DFT results

amorphous InGaZnO4, O atom (bonded to 2 In and 2 Ga; 3.74 Å from the defect) at an O vacancy (charge 0; the missing O was bonded to 2 In, 1 Ga and 1 Zn; nearest metals In at 1.9 Å, Zn at 2.0 Å, Ga at 2.0 Å, In at 2.1 Å and Zn at 3.3 Å)
functional: DFT (r2SCAN)
remark: such values missed their lab check; a learned potential made the glass
quadrupole coupling C_Q of ¹⁷O: 2.69 MHz
field-gradient asymmetry η: 0.59